Computed values

Within ωB97M-V//PBE0-D3(BJ), the gas-phase reaction Hf(NMe2)(OH)3 → Hf(NMe2)(OH)2 + OH (remark: not checked against measurements) is found to have a bond strength as the dissociation enthalpy at T = 298 K of 539.3 kJ/mol, a ΔG (298 K, 1 bar) of 500 kJ/mol, a ΔG (500 K, 1 bar) of 473 kJ/mol and a ΔG (700 K, 1 bar) of 447 kJ/mol.

the gas-phase reaction FeBr2 → FeBr + Br was studied in ωB97M(2)//PBE0-D3(BJ) (remark: a ground state's spin is unsure), where its bond strength as the dissociation enthalpy at T = 298 K equals 395.2 kJ/mol.

Within ωB97M-V//PBE0-D3(BJ), the gas-phase reaction SbH2(SiH3) → SbH2 + SiH3 is found to have a bond strength as the dissociation enthalpy at T = 298 K of 242.8 kJ/mol, a ΔG (298 K, 1 bar) of 199 kJ/mol, a ΔG (500 K, 1 bar) of 170 kJ/mol and a ΔG (700 K, 1 bar) of 141 kJ/mol.

Within PBE0-D3(BJ), the gas-phase reaction Ta(NtBu)I3 → Ta(NtBu)I2 + I is found to have a bond strength as the dissociation enthalpy at T = 298 K of 334.2 kJ/mol and an entropy of reaction at 298 K and 1 bar of 161 J/(mol K).

the gas-phase reaction Ga(tBu)Cl2 → GaCl2 + tBu was studied in ωB97M-V//PBE0-D3(BJ) (remark: not checked against measurements), where its bond strength as the dissociation enthalpy at T = 298 K equals 270.6 kJ/mol, its ΔG (298 K, 1 bar) equals 215 kJ/mol, its ΔG (500 K, 1 bar) equals 176 kJ/mol and its ΔG (700 K, 1 bar) equals 138 kJ/mol.

Within PBE0-D3(BJ), the gas-phase reaction Al(NH2)3 → Al(NH2)2 + NH2 (remark: not checked against measurements; a structure keeps a stray imaginary mode) is found to have a bond strength as the dissociation enthalpy at T = 298 K of 428.0 kJ/mol and an entropy of reaction at 298 K and 1 bar of 163 J/(mol K).

the gas-phase reaction ZrF3 → ZrF2 + F was studied in ωB97M-V//PBE0-D3(BJ) (remark: not checked against measurements; a ground state's spin is unsure), where its bond strength as the dissociation enthalpy at T = 298 K equals 673.9 kJ/mol, its ΔG (298 K, 1 bar) equals 633 kJ/mol, its ΔG (500 K, 1 bar) equals 605 kJ/mol and its ΔG (700 K, 1 bar) equals 577 kJ/mol.

Within CCSD(T)//PBE0-D3(BJ), the gas-phase reaction ZnCl(dmae) → ZnCl + dmae (dmae: 2-dimethylaminoethoxo) (remark: not checked against measurements) is found to have a bond strength as the dissociation enthalpy at T = 298 K of 452.4 kJ/mol.

Within CCSD(T)//PBE0-D3(BJ), the gas-phase reaction As(OH) → As + OH (remark: not checked against measurements) is found to have a bond strength as the dissociation enthalpy at T = 298 K of 301.8 kJ/mol.

the gas-phase reaction TaF5(CO) → TaF5 + CO was studied in r²SCAN-D4//PBE0-D3(BJ) (remark: not checked against measurements), where its bond strength as the dissociation enthalpy at T = 298 K equals 37.6 kJ/mol.

Within PBE0-D3(BJ), the gas-phase reaction Ge(NMe2)2 → Ge(NMe2) + NMe2 (remark: not checked against measurements) is found to have a bond strength as the dissociation enthalpy at T = 298 K of 272.2 kJ/mol and an entropy of reaction at 298 K and 1 bar of 187 J/(mol K).

Within ωB97M-V//PBE0-D3(BJ), the gas-phase reaction ScCl3(NHMe2) → ScCl3 + HNMe2 (remark: not checked against measurements) is found to have a bond strength as the dissociation enthalpy at T = 298 K of 173.5 kJ/mol, a ΔG (298 K, 1 bar) of 126 kJ/mol, a ΔG (500 K, 1 bar) of 92 kJ/mol and a ΔG (700 K, 1 bar) of 60 kJ/mol.

Within PBE0-D3(BJ), the gas-phase reaction ZrF4(NMe3) → ZrF4 + NMe3 (remark: not checked against measurements) is found to have a bond strength as the dissociation enthalpy at T = 298 K of 101.9 kJ/mol and an entropy of reaction at 298 K and 1 bar of 161 J/(mol K).

the gas-phase reaction Zr(NH2)2(NMe2)2 → Zr(NH2)(NMe2)2 + NH2 was studied in CCSD(T)//PBE0-D3(BJ) (remark: not checked against measurements), where its bond strength as the dissociation enthalpy at T = 298 K equals 410.1 kJ/mol.

the gas-phase reaction AlH2(NEtMe) → AlH2 + NEtMe was studied in ωB97M(2)//PBE0-D3(BJ) (remark: not checked against measurements), where its bond strength as the dissociation enthalpy at T = 298 K equals 403.0 kJ/mol.

Within ωB97M-V//PBE0-D3(BJ), the gas-phase reaction Ge(allyl)Me3 → GeMe3 + allyl (remark: not checked against measurements) is found to have a bond strength as the dissociation enthalpy at T = 298 K of 271.1 kJ/mol, a ΔG (298 K, 1 bar) of 222 kJ/mol, a ΔG (500 K, 1 bar) of 186 kJ/mol and a ΔG (700 K, 1 bar) of 151 kJ/mol.

Within ωB97M-V//PBE0-D3(BJ), the gas-phase reaction TiCl4(OMe2) → TiCl4 + Me2O (remark: not checked against measurements) is found to have a bond strength as the dissociation enthalpy at T = 298 K of 39.2 kJ/mol, a ΔG (298 K, 1 bar) of -6 kJ/mol, a ΔG (500 K, 1 bar) of -37 kJ/mol and a ΔG (700 K, 1 bar) of -68 kJ/mol.

the gas-phase reaction NiCl2(AsH3) → NiCl2 + AsH3 was studied in ωB97M(2)//PBE0-D3(BJ) (remark: this method missed its lab check), where its bond strength as the dissociation enthalpy at T = 298 K equals 70.3 kJ/mol.

Within ωB97M(2)//PBE0-D3(BJ), the gas-phase reaction PbF → Pb + F (remark: spin-orbit coupling is treated only roughly) is found to have a bond strength as the dissociation enthalpy at T = 298 K of 389.5 kJ/mol.

the gas-phase reaction ZrF2(OH)2 → ZrF(OH)2 + F was studied in ωB97M-V//PBE0-D3(BJ) (remark: not checked against measurements), where its bond strength as the dissociation enthalpy at T = 298 K equals 649.9 kJ/mol, its ΔG (298 K, 1 bar) equals 610 kJ/mol, its ΔG (500 K, 1 bar) equals 584 kJ/mol and its ΔG (700 K, 1 bar) equals 558 kJ/mol.

Within r²SCAN-D4//PBE0-D3(BJ), the gas-phase reaction Pd(triaz)2 → Pd(triaz) + triaz (triaz: 1,3-diisopropyltriazenido) (remark: not checked against measurements) is found to have a bond strength as the dissociation enthalpy at T = 298 K of 315.6 kJ/mol.

the gas-phase reaction InCl2(NEt2) → InCl(NEt2) + Cl was studied in ωB97M(2)//PBE0-D3(BJ) (remark: not checked against measurements), where its bond strength as the dissociation enthalpy at T = 298 K equals 370.3 kJ/mol.

Within ωB97M-V//PBE0-D3(BJ), the gas-phase reaction CaH2 → CaH + H (remark: not checked against measurements) is found to have a bond strength as the dissociation enthalpy at T = 298 K of 264.6 kJ/mol, a ΔG (298 K, 1 bar) of 236 kJ/mol, a ΔG (500 K, 1 bar) of 217 kJ/mol and a ΔG (700 K, 1 bar) of 197 kJ/mol.

Within ωB97M(2)//PBE0-D3(BJ), the gas-phase reaction GaCl2(NSi2H6) → GaCl2 + NSi2H6 (NSi2H6: disilylamido) (remark: not checked against measurements) is found to have a bond strength as the dissociation enthalpy at T = 298 K of 394.4 kJ/mol.

Within PBE0-D3(BJ), the gas-phase reaction Nb(NtBu)(OMe)3 → Nb(NtBu)(OMe)2 + OMe (remark: not checked against measurements) is found to have a bond strength as the dissociation enthalpy at T = 298 K of 425.7 kJ/mol and an entropy of reaction at 298 K and 1 bar of 196 J/(mol K).

Within ωB97M(2)//PBE0-D3(BJ), the gas-phase reaction Ba(hfac)2 → Ba(hfac) + hfac (hfac: hexafluoroacetylacetonato) (remark: not checked against measurements) is found to have a bond strength as the dissociation enthalpy at T = 298 K of 485.6 kJ/mol.

Within r²SCAN-D4//PBE0-D3(BJ), the gas-phase reaction TiMe2 → TiMe + Me is found to have a bond strength as the dissociation enthalpy at T = 298 K of 248.2 kJ/mol.

Within r²SCAN-D4//PBE0-D3(BJ), the gas-phase reaction V(SiH3)Cl3 → VCl3 + SiH3 (remark: not checked against measurements) is found to have a bond strength as the dissociation enthalpy at T = 298 K of 149.0 kJ/mol.

the gas-phase reaction InCl2(dmp) → InCl2 + dmp (dmp: 3-dimethylaminopropyl) was studied in ωB97M(2)//PBE0-D3(BJ) (remark: not checked against measurements), where its bond strength as the dissociation enthalpy at T = 298 K equals 357.9 kJ/mol.

Within ωB97M-V//PBE0-D3(BJ), the gas-phase reaction PCl2(NHMe) → PCl2 + NHMe (remark: not checked against measurements) is found to have a bond strength as the dissociation enthalpy at T = 298 K of 328.5 kJ/mol, a ΔG (298 K, 1 bar) of 277 kJ/mol, a ΔG (500 K, 1 bar) of 241 kJ/mol and a ΔG (700 K, 1 bar) of 206 kJ/mol.

the gas-phase reaction YMeCl2 → YCl2 + Me was studied in CCSD(T)//PBE0-D3(BJ) (remark: not checked against measurements), where its bond strength as the dissociation enthalpy at T = 298 K equals 281.6 kJ/mol.

Within ωB97M-V//PBE0-D3(BJ), the gas-phase reaction Cu(iPr-amd)2 → Cu(iPr-amd) + iPr-amd (iPr-amd: N,N'-diisopropylacetamidinato) (remark: not checked against measurements) is found to have a bond strength as the dissociation enthalpy at T = 298 K of 264.1 kJ/mol, a ΔG (298 K, 1 bar) of 199 kJ/mol, a ΔG (500 K, 1 bar) of 152 kJ/mol and a ΔG (700 K, 1 bar) of 105 kJ/mol.